[harmonic transition-state theory on rev-vdW-DF2] the reaction COH* → OH* + C* on Al/Co-terminated CoAl(110) (remark: this method missed its lab check on barriers): common logarithm of the rate constant of the back reaction in s⁻¹ per site, at 300 °C and unit coverages = 1.4
[harmonic transition-state theory on r2SCAN+rVV10//rev-vdW-DF2] reaction Ru(cyclo[CCHCHCHCHCH])(chd)* → Ru(chd)* + cyclo[CCHCHCHCHCH]* on Al/Ru-terminated RuAl(110), chd: 1,3-cyclohexadiene (remark: the same calculation in rev-vdW-DF2 missed its lab check on barriers; the slab's lower magnetic state isn't used): common logarithm of the rate constant of the back reaction in s⁻¹ per site, at 300 °C and unit coverages = 3.8
[harmonic transition-state theory on RPBE//rev-vdW-DF2] reaction CH₃* + O* → CH₂* + OH* on the Ir(100) surface: common logarithm of the rate constant of the back reaction in s⁻¹ per site, at 300 °C and unit coverages = 3.0
[harmonic transition-state theory on RPBE//rev-vdW-DF2] the reaction SiH2Cl2* → SiH2Cl* + Cl* on Si-terminated MnP-type RhSi(011) (axes b < a < c) precovered with 4.4 CH2CHCH2 per nm², 1.58 nm² cell (remark: the layer rearranges into a higher form than its reference, and a lower one may exist; the barrier may be too high, as the path starts above the reactants' lowest state): common logarithm of the rate constant of the back reaction in s⁻¹ per site, at 300 °C and unit coverages = -9.9
[harmonic transition-state theory on optB88-vdW//rev-vdW-DF2] Si₃H₈(ads) → SiH₃SiH₂(ads) + SiH₃(ads) on the Si-terminated (110) surface of Mo₃Si at a CO precoverage of 3.0 nm⁻², 1.35 nm² cell (remark: the same calculation in rev-vdW-DF2 missed its lab check on clean surfaces' barriers; an adsorbate has partly split): common logarithm of the rate constant of the back reaction in s⁻¹ per site, at 300 °C and unit coverages = 2.5
[harmonic transition-state theory on rev-vdW-DF2] reaction NH* → H* + N* on Al/Ni-terminated NiAl(110) precovered with 7.5 Al(CH3) per nm², 0.94 nm² cell (remark: this method missed its lab check on clean surfaces' barriers; the barrier may be too high, as the path starts above the reactants' lowest state; the surface itself rearranges; the layer rearranges into a higher form than its reference, and a lower one may exist): common logarithm of the rate constant of the back reaction in s⁻¹ per site, at 300 °C and unit coverages = -4.4
[harmonic transition-state theory on rev-vdW-DF2] dissociation of adsorbed SiH₃Cl into SiH₃* and Cl* on the Ni/Si-terminated (111) surface of NiSi at a Cp precoverage of 1.9 nm⁻², 1.54 nm² cell (remark: this method missed its lab check on clean surfaces' barriers): common logarithm of the rate constant of the back reaction in s⁻¹ per site, at 300 °C and unit coverages = -1.4, log10 of the reactive uptake coefficient at 300 °C, excluding site blocking by the layer = -1.0
[harmonic transition-state theory on RPBE//rev-vdW-DF2] Rh(hfac)(CO)₂* → Rh(CO)₂* + hfac* on the Rh(111) surface, hfac: hexafluoroacetylacetonate (remark: a ligand is bound by another atom than usual): common logarithm of the rate constant of the back reaction in s⁻¹ per site, at 300 °C and unit coverages = 6.3
[harmonic transition-state theory on r2SCAN+rVV10//rev-vdW-DF2] the reaction CoCl2* + Si* → CoCl* + SiCl* on Co/Si-terminated CoSi(100) precovered with 13.7 Si per nm², 1.17 nm² cell (remark: the same calculation in rev-vdW-DF2 missed its lab check on clean surfaces' barriers; the surface itself rearranges; the layer rearranges into a higher form than its reference, and a lower one may exist; the barrier may be too high, as the path starts above the reactants' lowest state; a lower path, on which other bonds change too, may exist; the path may rise further; the barrier may be too low, as DFT didn't follow the whole path; only an estimate, as no saddle converged; the slab's lower magnetic state isn't used): common logarithm of the rate constant of the back reaction in s⁻¹ per site, at 300 °C and unit coverages = -8.1
[harmonic transition-state theory on r2SCAN+rVV10//rev-vdW-DF2] the reaction RuCp2* + O* → Ru(cyclo[CCHCHCHCH])(Cp)* + OH* on Ru(0001) (remark: the same calculation in rev-vdW-DF2 missed its lab check on barriers; an adsorbate's ring lies on the surface, and has nearly left its metal): common logarithm of the rate constant of the back reaction in s⁻¹ per site, at 300 °C and unit coverages = -10.5
[harmonic transition-state theory on r2SCAN+rVV10//rev-vdW-DF2] the reaction Si2H6* → 2 SiH3* on Mo(321) precovered with 3.0 (CH3)3CN per nm², 1.67 nm² cell (remark: the same calculation in rev-vdW-DF2 missed its lab check on clean surfaces' barriers; the layer has a lower arrangement that the search missed; the layer rearranges into a higher form than its reference, and a lower one may exist; the search may have missed a lower arrangement of the layer; the path may rise further; only an estimate, as no saddle converged; may be too fast, as any rise to the separated fragments isn't counted; further bonds break past the saddle): common logarithm of the rate constant of the back reaction in s⁻¹ per site, at 300 °C and unit coverages = -18.6
[harmonic transition-state theory on rev-vdW-DF2] reaction Hf(cyclo[CCHCHCHCH])CpCl2* → HfCpCl2* + cyclo[CCHCHCHCH]* on Si-terminated HfSi(210) (axes b < c < a) (remark: this method missed its lab check on barriers; no saddle was found on the path): common logarithm of the rate constant of the back reaction in s⁻¹ per site, at 300 °C and unit coverages = 1.5
[harmonic transition-state theory on RPBE//rev-vdW-DF2] SiI₃CH₃* → CH₃* + SiI₃* on TiSi₂(021) (C49, Si-term., a < c < b) (remark: the surface itself rearranges; an adsorbate has partly split; a lower path, on which other bonds change too, may exist; only an estimate, as no saddle converged): common logarithm of the rate constant of the back reaction in s⁻¹ per site, at 300 °C and unit coverages = 1.7
[harmonic transition-state theory on optB88-vdW//rev-vdW-DF2] SiH₃CH₃* → SiH₂CH₃* + H* on I-precovered, Si-terminated NbSi₂(10-12) (5.2 I/nm²), 1.53 nm² cell (remark: the same calculation in rev-vdW-DF2 missed its lab check on clean surfaces' barriers; the layer rearranges into a higher form than its reference, and a lower one may exist; the surface itself rearranges): common logarithm of the rate constant of the back reaction in s⁻¹ per site, at 300 °C and unit coverages = 9.4
[harmonic transition-state theory on RPBE//rev-vdW-DF2] reaction SiH3Cl* → SiH3* + Cl* on Si-terminated IrSi(011) (axes b < a < c) precovered with 4.4 PF3 per nm², 1.57 nm² cell (remark: an adsorbed state may be short-lived; only an estimate, as no saddle converged): common logarithm of the rate constant of the back reaction in s⁻¹ per site, at 300 °C and unit coverages = 1.9
[harmonic transition-state theory on optB88-vdW//rev-vdW-DF2] reaction Al(CH3CH(CH2)CH3)3* + ZrCp2Cl2* → Al(CH3CH(CH2)CH3)3Cl* + ZrCp2Cl* on Al-terminated D023-ZrAl3(110) (remark: the same calculation in rev-vdW-DF2 missed its lab check on barriers; a reactant or product has no intact minimum): common logarithm of the rate constant of the back reaction in s⁻¹ per site, at 300 °C and unit coverages = -4.7
[harmonic transition-state theory on rev-vdW-DF2] SiCl₃* dissociation to SiCl₂* + Cl* on the (100) face of Ni-terminated δ-Ni₂Si, axes chosen so that b < a < c, carrying 13.4 Si per nm², 1.05 nm² cell (remark: this method missed its lab check on clean surfaces' barriers; the surface itself rearranges; the layer rearranges into a higher form than its reference, and a lower one may exist; the barrier may be too high, as the path starts above the reactants' lowest state; the saddle has no imaginary mode on a rigid slab): common logarithm of the rate constant of the back reaction in s⁻¹ per site, at 300 °C and unit coverages = 1.5
[harmonic transition-state theory on RPBE//rev-vdW-DF2] elementary step SiH₃CH₃* → CH₃* + SiH₃* over the Si termination of TaSi₂(10-12) covered by an additional 11.8 Si atoms per nm², 1.53 nm² cell: common logarithm of the rate constant of the back reaction in s⁻¹ per site, at 300 °C and unit coverages = -12.6, log10 of the reactive sticking probability at 300 °C = -19.1
[harmonic transition-state theory on optB88-vdW//rev-vdW-DF2] reaction Hf(MeCp)2(NH)* → Hf(MeCp)2* + NH* on Hf/N-terminated HfN(100) (remark: the same calculation in rev-vdW-DF2 missed its lab check on barriers; the barrier may be far too high, as the path may not begin at the reactant's lowest pose): common logarithm of the rate constant of the back reaction in s⁻¹ per site, at 300 °C and unit coverages = 8.0
[harmonic transition-state theory on RPBE//rev-vdW-DF2] reaction Pt(CH3)3(Cp)* → Pt(cyclo[CCHCHCHCH])(CH3)3* + H* on Pt(111) (remark: an adsorbate's ring lies on the surface, and has nearly left its metal; a pose with a barely broken bond is lower; the barrier may be too low, as DFT didn't follow the whole path): common logarithm of the rate constant of the back reaction in s⁻¹ per site, at 300 °C and unit coverages = 2.9
[harmonic transition-state theory on optB88-vdW//rev-vdW-DF2] reaction Al(CH₃CH(CH₂)CH₃)2(Cp)* → Al(CH₃CH(CH₂)CH₃)(Cp)* + CH₃CH(CH₂)CH₃* on Al-terminated Ni₂Al₃(10-11) (remark: the same calculation in rev-vdW-DF2 missed its lab check on barriers): common logarithm of the rate constant of the back reaction in s⁻¹ per site, at 300 °C and unit coverages = 4.6, log10 of the reactive sticking probability at 300 °C = 0.0
[harmonic transition-state theory on optB88-vdW//rev-vdW-DF2] reaction CuI* + H* → Cu* + HI* on Al-terminated θ-CuAl2(001) precovered with 19.2 H per nm², 1.46 nm² cell (remark: the same calculation in rev-vdW-DF2 missed its lab check on clean surfaces' barriers; the surface itself rearranges; the layer rearranges into a higher form than its reference, and a lower one may exist; the path's real top is probably higher; only an estimate, as no saddle converged): common logarithm of the rate constant of the back reaction in s⁻¹ per site, at 300 °C and unit coverages = 8.8
[harmonic transition-state theory on RPBE//rev-vdW-DF2] Mo(NH₃)(PF₃)₃* dissociation to Mo(PF₃)₃* + NH₃* on β-Mo₂N(001) (Mo/N termination) (remark: the program warned about an electronic state): common logarithm of the rate constant of the back reaction in s⁻¹ per site, at 300 °C and unit coverages = 6.0
[harmonic transition-state theory on r2SCAN+rVV10//rev-vdW-DF2] SiH₂I₂* dissociation to SiHI₂* + H* on the Ru/Si termination of CsCl-type RuSi(110), I-precovered at 5.1 nm⁻², 0.97 nm² cell (remark: the same calculation in rev-vdW-DF2 missed its lab check on clean surfaces' barriers; the layer rearranges into a higher form than its reference, and a lower one may exist): common logarithm of the rate constant of the back reaction in s⁻¹ per site, at 300 °C and unit coverages = 8.0